PET-MAD-S 1.6 (machine-learned potential) predicts that the (001) surface plane of manganese phosphide (MnP) [Pnma] (film thickness 11.6 Å) has a γ$_{surf}$ of 2.57 J m⁻². RPBE+D3 predicts that the (111) surface of LaB6 [Pm-3m] (7.2 Å film) (remark: doubtful: it includes the strain energy of another functional's geometry) has a γ$_{surf}$ of 1.87 J m⁻². PBE+D3 predicts that a (11-20)-oriented As$_{2}$GaIn$_{4}$P$_{3}$ surface [R3m] (film thickness 8.3 Å) (remark: doubtful: it includes the strain energy of another functional's geometry) has a γ$_{surf}$ of 0.64 J m⁻². r²SCAN predicts that the (100) surface plane of cesium gold oxide (CsAuO) [Cmcm] (film thickness 5.8 Å) has a γ$_{surf}$ of 0.22 J m⁻². r²SCAN gives the (100) surface plane of tantalum niobium carbide (Ta$_{2}$NbC$_{3}$) [C2/m] (film thickness 13.3 Å) (remark: doubtful: it includes the strain energy of another functional's geometry) a γ$_{surf}$ of 1.55 J m⁻². GGA-PBEsol gives the (100) surface plane of magnesium zinc oxide (Mg$_{3}$Zn$_{2}$O$_{5}$) [C2/m] (film thickness 4.3 Å) a γ$_{surf}$ of 2.58 J m⁻². GGA-PBEsol gives the (001) surface of MoCr2Ge6 [C222] (20.0 Å film) (remark: doubtful: it includes the strain energy of another functional's geometry) a γ$_{surf}$ of 1.37 J m⁻². PET-OMat-S (machine-learned potential) predicts that a (11-20)-oriented C$_{2}$SiSn surface [P3m1] (film thickness 8.4 Å) has a γ$_{surf}$ of 1.57 J m⁻². LDA gives the (10-10) surface plane of AgNiSn$_{2}$ intermetallic [P-3m1] (film thickness 10.8 Å) a γ$_{surf}$ of 1.26 J m⁻². MACE-MPA-0 (machine-learned potential) predicts that a (111)-oriented cubic magnesium germanide surface (film thickness 14.7 Å) has a γ$_{surf}$ of 0.66 J m⁻². Measurements on Ta (bcc, Im-3m) find a mean surface energy of 2.8 J/m². GGA-PBEsol gives a (110)-oriented bcc tantalum surface (film thickness 11.6 Å) a γ$_{surf}$ of 2.61 J m⁻². GGA-PBE predicts that a (001)-oriented GeO$_{4}$Si surface [P2$_{1}$] (film thickness 21.4 Å) has a γ$_{surf}$ of 1.41 J m⁻². r²SCAN gives a (110)-oriented indium antimonide-I surface (film thickness 9.3 Å) (remark: doubtful: it includes the strain energy of another functional's geometry) a γ$_{surf}$ of 0.44 J m⁻². GGA-PBEsol predicts that the (100) surface of HfNiGeSi [Pmn21] (3.9 Å film) has a γ$_{surf}$ of 1.48 J m⁻². GGA-PBE gives the (010) surface plane of niobium vanadium phosphide (NbVP$_{2}$) [Imm2] (film thickness 4.9 Å) a γ$_{surf}$ of 2.64 J m⁻². revPBE predicts that the (100) surface of HfSiO4 [Pmn21] (7.5 Å film) (remark: doubtful: it includes the strain energy of another functional's geometry) has a γ$_{surf}$ of 0.89 J m⁻². GGA-PBEsol predicts that the (100) surface plane of cobalt hafnium silicide (Co$_{2}$HfSi$_{2}$) [I4/mmm] (film thickness 5.5 Å) has a γ$_{surf}$ of 2.87 J m⁻². WC gives the (11-20) surface plane of sodium tantalum niobium oxide (Na$_{2}$TaNbO$_{6}$) [R-3] (film thickness 8.3 Å) (remark: doubtful: it includes the strain energy of another functional's geometry) a γ$_{surf}$ of 1.24 J m⁻². r²SCAN predicts that the (11-20) surface of Cd2PCl [P3m1] (8.6 Å film) (remark: doubtful: it includes the strain energy of another functional's geometry) has a γ$_{surf}$ of 0.24 J m⁻². GGA-PBEsol gives the (11-20) surface of ZrSiC2 [P63mc] (8.4 Å film) a γ$_{surf}$ of 1.41 J m⁻². Experiment gives Co (Fm-3m) a mean surface energy of 2.282 J/m² (high temperature, near melting point). MACE-MPA-0 (machine-learned potential) gives a (111)-oriented face-centered cubic cobalt surface (film thickness 6.1 Å) a γ$_{surf}$ of 2.26 J m⁻². In the lab, In (I4/mmm) shows a mean surface energy of 0.63 J/m² (generally measured just below melting point). WC gives a (100)-oriented face-centered tetragonal indium surface (film thickness 10.1 Å) (remark: doubtful: it includes the strain energy of another functional's geometry) a γ$_{surf}$ of 0.51 J m⁻². r2SCAN+D3(BJ) predicts that a (11-20)-oriented Al$_{2}$CS surface [R3m] (film thickness 13.8 Å) (remark: doubtful: it includes the strain energy of another functional's geometry) has a γ$_{surf}$ of 1.44 J m⁻². GGA-PBE gives a (100)-oriented AsGa$_{3}$N$_{2}$ surface [I-4m2] (film thickness 7.0 Å) a γ$_{surf}$ of 0.68 J m⁻². Experiment gives Fe (bcc, Im-3m) a mean surface energy of 2.1 J/m². RPBE predicts that the (110) surface of bcc Fe [Im-3m] (5.9 Å film) (remark: doubtful: it includes the strain energy of another functional's geometry) has a γ$_{surf}$ of 2.15 J m⁻². PET-MAD-S 1.6 (machine-learned potential) predicts that a (10-10)-oriented wurtzite aluminum nitride surface (film thickness 10.8 Å) has a γ$_{surf}$ of 2.36 J m⁻². When TiC (Fm-3m) is measured, the mean surface energy is 1.19 J/m² (polycrystal). LDA predicts that a (001)-oriented B1 titanium carbide surface (film thickness 8.6 Å) (remark: doubtful: it includes the strain energy of another functional's geometry) has a γ$_{surf}$ of 2.12 J m⁻². PET-OMAD-S (machine-learned potential) predicts that a (11-20)-oriented AlInNSb surface [P3m1] (film thickness 5.8 Å) has a γ$_{surf}$ of 0.39 J m⁻². PET-OMAD-S (machine-learned potential) gives the (110) surface plane of copper diselenide (CuSe$_{2}$) [Pa-3] (film thickness 4.4 Å) a γ$_{surf}$ of 0.40 J m⁻². GGA-PBE gives the (010) surface plane of yttrium scandium indium nitride (YScIn$_{2}$N$_{4}$) [Cm] (film thickness 8.3 Å) (remark: doubtful: it includes the strain energy of another functional's geometry) a γ$_{surf}$ of 1.90 J m⁻². vdW-DF-cx gives the (11-20) surface plane of NiPt intermetallic [P-6m2] (film thickness 5.4 Å) (remark: doubtful: it includes the strain energy of another functional's geometry) a γ$_{surf}$ of 2.65 J m⁻². r²SCAN predicts that the (001) surface of MnP-type NiSi [Pnma] (8.4 Å film) has a γ$_{surf}$ of 2.04 J m⁻².